{"formula": "Ca₃Rh₂Ag", "sg": "P4/mmm", "xc": "r²SCAN", "E_f [eV atom⁻¹]": -0.31}
{"formula": "Ti₃CuGa₃", "sg": "C2/m", "xc": "r²SCAN", "number of electrons in occupied 3d states per Ti atom": 2.9, "centroid of the occupied Ti 3d PDOS (EF = 0) [eV]": -1.42, "number of electrons in occupied 3d states per Cu atom": 9.7, "centroid of the occupied Cu 3d PDOS (EF = 0) [eV]": -3.66, "number of electrons in occupied 4s states per Ga atom": 1.1, "centroid of the occupied Ga 4s PDOS (EF = 0) [eV]": -6.92}
{"formula": "Sr₂PAt", "sg": "R-3m", "xc": "r²SCAN+rVV10", "nearest-neighbour Sr–P distance [Å]": 3.02, "nearest-neighbour Sr–At distance [Å]": 3.59}
{"formula": "KOsOF₄", "sg": "C2/m", "xc": "r²SCAN", "modulus of rigidity [GPa]": 27.8, "Young modulus [GPa]": 67.9, "negative ratio of transverse to axial strain": 0.22, "ρ_calc [g/cm3]": 5.36, "bulk modulus −V(∂P/∂V) [GPa]": 23.1, "universal anisotropy index A^U": 8.1}
{"formula": "Ti6O2N", "sg": "P-31m", "xc": "r²SCAN", "worst-axis ρ0λ [×10⁻¹⁶ Ω m²]": 16.5}
{"formula": "Nb₃WMo₄", "sg": "P4/mmm", "xc": "r²SCAN", "density of states at the Fermi level [per eV per atom]": 0.52}
{"formula": "TlCoFe₂Cl₈", "sg": "P-1", "xc": "r²SCAN+U+rVV10", "centroid of the occupied Fe 3d PDOS (EF = 0) [eV]": -5.50, "number of electrons in occupied 3p states per Cl atom": 5.6, "centroid of the occupied Cl 3p PDOS (EF = 0) [eV]": -3.13}
{"formula": "YSc₂Rh", "sg": "Immm", "xc": "r²SCAN", "density of states at the Fermi level [per eV per atom]": 0.97}
{"formula": "Ni7Rh2Pd", "sg": "P-1", "xc": "r²SCAN", "number of electrons in occupied 3d states per Ni atom": 8.8, "centroid of the occupied Ni 3d PDOS (EF = 0) [eV]": -2.27, "number of electrons in occupied 4d states per Rh atom": 8.3, "centroid of the occupied Rh 4d PDOS (EF = 0) [eV]": -3.09, "number of electrons in occupied 4d states per Pd atom": 9.3, "centroid of the occupied Pd 4d PDOS (EF = 0) [eV]": -3.73}
{"formula": "La₂Be₂O₅", "sg": "C2/c", "xc": "r²SCAN", "elastic constant C11 [GPa]": 255, "elastic constant C12 [GPa]": 86.0, "elastic constant C13 [GPa]": 103, "elastic constant C22 [GPa]": 307, "elastic constant C23 [GPa]": 89.9, "elastic constant C33 [GPa]": 291}
{"formula": "InCr₂VO₆", "sg": "R3", "xc": "r²SCAN+U", "density of states effective mass for electrons [m_e]": 18, "CB effective density of states at 300 K [per cm³]": 1.9e+21, "ΔE to next CB (same spin) [eV]": 0.48, "density of states effective mass of holes [m_e]": 35, "effective DOS Nv (T = 300 K) [per cm³]": 5.3e+21, "valence-band separation Ev1 − Ev2 within the VBM spin channel [eV]": 0.00}
{"formula": "Li₂As", "sg": "P-62c", "xc": "r²SCAN", "closest As–As contact distance [Å]": 2.58, "nearest-neighbour Li–As distance [Å]": 2.60}